First-principles data

α-cristobalite SiO2(101) with 4.9 NH2 per nm², etch step (*O)3Si(NH2) + H2O(g) → (*O)2Si(NH2)(OH) + *OH (H2O breaking the Si-O back bond), 1.63 nm² cell
functional: transition-state theory on HSE06-D3(BJ)//r2SCAN+rVV10 with a CCSD(T) cluster correction
remark: r2SCAN+rVV10 missed its lab check on barriers; the surface is metastable, as it has a lower form
log base 10 of the number of barrier crossings per second per open site from the gas at 25 °C and 1 Torr: -21.7
log base 10 of the number of barrier crossings per second per open site from the gas at 250 °C and 1 Torr: -11.6
log base 10 of the number of barrier crossings per second per open site from the gas at 600 °C and 1 Torr: -6.2
log10 k (k in s⁻¹, reaction from the adsorbed state, 25 °C): -18.5
log10 k (k in s⁻¹, reaction from the adsorbed state, 250 °C): -5.7
log10 k (k in s⁻¹, reaction from the adsorbed state, 600 °C): 1.1

otherwise H-terminated Ge(110), reaction BCl3(g) → BCl2* + Cl* (dissociative adsorption) at two bonded surface atoms (bare Ge and bare Ge), 1.36 nm² cell
functional: transition-state theory on HSE06-D3(BJ)//r2SCAN+rVV10 with a ωB97M-V cluster correction
remark: r2SCAN+rVV10 missed its lab check on barriers; a barrierless path may exist
decadic logarithm of the rate per available site in 1/s, from the gas phase over the barrier, at 1 Torr and 300 °C: 4.0
decadic logarithm of the rate per available site in 1/s, from the gas phase over the barrier, at 1 Torr and 400 °C: 3.7
decadic logarithm of the rate per available site in 1/s, from the gas phase over the barrier, at 1 Torr and 500 °C: 3.5
log10 of the surface reaction rate constant in s⁻¹, starting from the adsorbed state, at 300 °C: 10.9
log10 of the surface reaction rate constant in s⁻¹, starting from the adsorbed state, at 400 °C: 11.1
log10 of the surface reaction rate constant in s⁻¹, starting from the adsorbed state, at 500 °C: 11.2

Si(110):H (1 H per top Si), etch step (*Si)(*SiH)2Si(NH2) + HF(g) → (*Si)(*SiH)SiF(NH2) + *SiH2 (HF breaking the Si-Si chain bond), 1.25 nm² cell
functional: transition-state theory on rev-vdW-DF2//r2SCAN+rVV10
remark: r2SCAN+rVV10 missed its lab check on barriers
log base 10 of the number of barrier crossings per second per open site from the gas at 25 °C and 1 Torr: -20.3
log base 10 of the number of barrier crossings per second per open site from the gas at 250 °C and 1 Torr: -10.6
log base 10 of the number of barrier crossings per second per open site from the gas at 600 °C and 1 Torr: -5.3
log10 k (k in s⁻¹, reaction from the adsorbed state, 25 °C): -18.1
log10 k (k in s⁻¹, reaction from the adsorbed state, 250 °C): -5.1
log10 k (k in s⁻¹, reaction from the adsorbed state, 600 °C): 1.9

F/NH-terminated β-Si3N4(0001) (6.0 F/nm², 6.0 NH/nm²), etch step H(g) → H (on the site's own Si), with the surface's N-Si parted (the first reaction of H• near the Si-N back bond (to *NH) of (*N)2(*NH)SiF), 1.50 nm² cell
functional: transition-state theory on HSE06-D3(BJ)//r2SCAN+rVV10 with a ωB97M-V cluster correction
remark: r2SCAN+rVV10 missed its lab check on barriers; a lower path may exist; another bond may react more easily; semilocal DFT tends to lower or remove radicals' barriers; the saddle may be that of another motion
log base 10 of the number of barrier crossings per second per open site from the gas at 25 °C and 1 Torr: -27.9
log base 10 of the number of barrier crossings per second per open site from the gas at 250 °C and 1 Torr: -14.0
log base 10 of the number of barrier crossings per second per open site from the gas at 600 °C and 1 Torr: -6.7